DFT results

crystal, theory, remark, 600 K thermal conductivity by the Allen-Feldman (AF) method [W/m-K]
amorphous La0.52Nb0.48O1.98, r²SCAN+rVV10, a learned potential made the glass; this method failed its lab check; its conductivities tend to be low, 0.802
amorphous Zr0.86Ba0.14O1.86, r²SCAN+rVV10, a learned potential made the glass; this method failed its lab check; its conductivities tend to be low, 0.982